Calculated properties

clean InN(10-10) surface, reaction C3H8(g) → CH(CH3)2* + H* (dissociative adsorption; CH(CH3)2 goes to the In atom and H to the N atom) at two bonded surface atoms (bare In and bare N), 1.61 nm² simulation cell
functional: r2SCAN+rVV10
zero-point correction to the adsorption energy before reaction: 0.02 eV
zero-point correction to the reaction energy (from the separated reactants to the product): 0.01 eV

interstitial O near the interface of Al2O3 on cation-terminated In0.5Ga0.5As(001), 0.8 Å into the In0.5Ga0.5As from interface 2, the lower cation-terminated (001) face of In0.5Ga0.5As against Al2O3, bonded to 1 As + 1 In at charge 0, bonded to 1 Ga + 2 In at charge -2, Fermi level at the VBM of In0.5Ga0.5As, against O2 molecules
functional: r²SCAN
remark: one site in one model; not checked against measurements
formation energy (charge 0): -1.33 eV
formation energy (charge -2): -0.22 eV

a single Au adatom on bare InAs(110)
functional: HSE06+D3(BJ)//r2SCAN+rVV10
remark: the same calculation in r2SCAN+rVV10 missed its lab check on metal adatoms; the adatom is metastable, as it's lower once it enters or rearranges the surface; the program warned about an electronic state
adsorption energy from the free atom (negative if bound): -2.265 eV

Ru(EtCp)2 adsorbed on bare Ge(100), with buckled dimers (p(2×2)), non-dissociative adsorption, θ = 0.78 nm⁻²
functional: r2SCAN+rVV10
remark: partly dissociated, with a bond stretched by over 18%
deformation energy of the surface: 1.55 eV
deformation energy of the adsorbate: 4.15 eV
interaction energy of the deformed adsorbate and surface: -7.24 eV
nonlocal dispersion term of the adsorption energy: -0.98 eV

a Si dangling bond (backed by two Si and one Ge) with added F near the interface of nitrided SiO2 on Si0.75Ge0.25(110) strained to Si, 1.0 Å into the Si0.75Ge0.25 from interface 2
functional: HSE
remark: one site in one model; the site was built around H, so may be tight; a lower structure may be missing; not checked against measurements
binding energy (positive if bound) relative to interstitial F 9.4 Å into the Si0.75Ge0.25 (Fermi level at the VBM of Si0.75Ge0.25): 2.73 eV
binding energy (positive if bound) relative to interstitial F 9.4 Å into the Si0.75Ge0.25 (Fermi level at mid-gap of Si0.75Ge0.25): 3.18 eV
binding energy (positive if bound) relative to interstitial F 9.4 Å into the Si0.75Ge0.25 (Fermi level at the CBM of Si0.75Ge0.25): 2.62 eV

gaseous SiH(OMe)2, name: hydridodimethoxosilicon
functional: G0W0@ωB97X-D3(BJ)//ωB97X-D3(BJ)
remark: not checked against measurements
binding energy of occupied level 7 (counted from the highest, with levels of like energy grouped): 12.5 eV
binding energy of occupied level 8 (counted from the highest, with levels of like energy grouped): 13.6 eV
binding energy of occupied level 9 (counted from the highest, with levels of like energy grouped): 14.1 eV
binding energy of occupied level 10 (counted from the highest, with levels of like energy grouped): 15.4 eV
binding energy of occupied level 11 (counted from the highest, with levels of like energy grouped): 15.8 eV
binding energy of occupied level 12 (counted from the highest, with levels of like energy grouped): 16.1 eV

the first transition state in the aqueous cleavage of the Si-O bond of Si(OH)3-OC2H5 (a cluster model of deposited SiO2) by OH⁻, 3 further explicit waters, etchant at 1 mol/L, associative path; at this point: Si-O forms
functional: ωB97M-V/SMD//B3LYP-D4
Si-O Wiberg bond order (bond to the leaving group): 0.65
intrinsic atomic orbital charge on the central Si: 1.88 e
intrinsic atomic orbital charge on the leaving O: -0.79 e
Si-O Wiberg bond order (forming bond): 0.22

hydrogen at an interstitial site near the junction of orthorhombic-phase HfO2(100) and amorphous SiO2, interface 2, 4.0 Å deep in orthorhombic HfO2, binds 1 O when in charge state +1 and 3 Hf when in charge state -2
functional: HSE
remark: one site in one model; a metastable level; the H stays a proton, with its electrons on the stack's own atoms; this method missed its lab check; includes rebonding
vertical level above valence band of orthorhombic HfO2 (charge -1 to 0): 0.52 eV
relaxation energy after the vertical transition (charge -1 to 0): 1.83 eV
mass-weighted displacement ΔQ between the charge states (0/-1): 6.8 amu^½ Å

SiO2(101) (α-cristobalite, 4.9 single silanols/nm²), reaction OH* + AcOH → OAc* + H2O (surface group's replacement), computational cell spanning 1.63 nm^2
functional: transition-state theory on HSE06-D3(BJ)//r2SCAN+rVV10
remark: not checked against measurements
log10 of the rate constant of crossing the barrier in s⁻¹ (from the adsorbed state, 300 °C): 1.1
log10 of the rate constant of crossing the barrier in s⁻¹ (from the adsorbed state, 400 °C): 2.8

hydroxylated m-HfO2(-111) with terminal and bridging OH coverages of 2.3 and 2.3 nm⁻², O atom (in MoO2; bonded to Mo, and to Hf of the surface) of the adsorbed product of the step O-H* + O-MoO2Cl* → (O)2MoO2* + HCl (earlier: MoO2Cl2 binds at O-H and loses Cl as HCl), surface coverage 0.76 nm⁻²
functional: HSE06 ΔSCF on r2SCAN+rVV10 geometries
remark: its lab check passed, but had no case like this; the product may have lower forms
core-level O 1s binding energy (from the vacuum level of the adsorbate-free surface, calibrated to one measured line): 535.28 eV
core-level O 1s binding-energy shift (relative to the substrate's own line): 0.09 eV

pristine NiSi(010) in the Pnma setting with b as the smallest lattice parameter, surface Ni atom (bonded to 4 Si, and to I and Hf of the adsorbate; 0.3 Å above the adsorbate-free surface's top heavy atom) beside intact adsorbed HfI4, surface coverage 0.89 nm⁻²
functional: r2SCAN on r2SCAN+rVV10 geometries
remark: the thin slab distorts; the surface is metastable, as it has a lower form; partly dissociated, with a bond stretched by over 18%; at best metastable, as a reacted form is lower
Bader charge of Ni (ground state): -0.51 e
Bader charge of Ni (with the core hole, counting its charge): -0.12 e

C on O's site with added H near the interface of amorphous SiO2 on amorphous InGaZnO4, 1.2 Å into the amorphous SiO2 from interface 1
functional: r²SCAN
remark: one site in one model; a nearby site is lower; a lower state of another sort isn't counted; includes a wider rearrangement of the stack; the passivant doesn't stay bonded at the defect; not checked against measurements
binding energy (positive if bound) relative to a free H atom (charge +3 before and after): 4.00 eV

clean hexagonal La2O3(0001), etch step CHF3(g) → CHF2 (on 1 La and 1 O) + F (on 3 La), with the surface's La-O formed (CHF3 breaking its C-F bond), lateral cell size: 1.20 nm²
functional: HSE06-D3(BJ)//r2SCAN+rVV10
remark: not checked against measurements; a lower path may exist
activation barrier (from the adsorbed state): 2.47 eV
transition-state energy (relative to the separated reactants): 2.12 eV
reverse barrier: 4.07 eV
overall barrier (largest rise from any state to a later one): 2.47 eV

rutile O2Ti, Mo-on-Ti substitution (Mo(Ti)), charge +1, spin 1/2, about Cs symmetry, nucleus: Ti with 6 O at 1.94 to 2.01 Å, 3.6 Å from the atom with the most spin, mean of 2 alike
functional: HSE
remark: its structure isn't quite that of the measured centre
net spin on the atom (in its Voronoi cell): 0.012 electrons
net s spin on the atom (in its PAW sphere): 0.001 electrons
net p spin on the atom (in its PAW sphere): 0.001 electrons
net d spin on the atom (in its PAW sphere): 0.011 electrons

wurtzite ZnO:Li (4.17% of cation sites) with compensating O vacancies (2.08% of O sites), cell relaxed to zero stress, single Zn46Li2O47 SQS, all units switched together via the layered hexagonal phase
functional: HSE06 on r2SCAN+rVV10 geometries
remark: not checked against measurements
switching barrier: 111.2 meV per formula unit

amorphous indium gallium zinc oxide with an atomic ratio of In:Ga:Zn = 10:1:1, In atom (bonded to 6 O; 2.90 Å from the defect) at interstitial H (charge +1; as a hydroxyl; nearest metals In at 2.7 Å, In at 2.7 Å, In at 2.9 Å, Zn at 3.1 Å and In at 3.1 Å)
functional: r²SCAN
remark: not checked against measurements; a learned potential made the glass; without the cell's charged background, about 0.2 eV higher per unit of positive charge; with the core hole its sign may differ
initial-state In 1s binding-energy shift (relative to its element's mean in the defect-free film): -0.29 eV
initial-state In 1s binding-energy shift (relative to the same atom without the defect): 0.19 eV